Li2BaGeO4 (I-42m), (100) surface, 8.1 Å film | BEEF-vdW | electron affinity χ: 3.41 eV
Br2S2Zr (P-1), nanosheet, 2 layers | HISS | electron affinity χ: 4.28 eV
CdN2Si (I-42d), (110) facet, 16.9 Å film | HISS+SOC | electron affinity χ: 3.23 eV
Hf3Se8Sn (P2/m), nanosheet, 1 layer | r2SCAN+D3(BJ) | electron affinity χ: 5.80 eV
ordered Ga0.5Al0.5P (C2/m), (100) facet, 19.3 Å film | GGA-PBEsol | electron affinity χ: 4.13 eV
Cd2PoS (I-42d), (110) facet, 6.7 Å film | GGA-PBEsol | electron affinity χ: 3.99 eV
IrSnS4 (P2/m), sheet, 2 layers | optB88-vdW | electron affinity χ: 5.46 eV
Mo4S5Se2Te, neutral Te-on-Se antisite (site 2 of 2) in a sheet, 36-atom cell | GGA-PBEsol (remark: doubtful) | electron affinity χ: 3.65 eV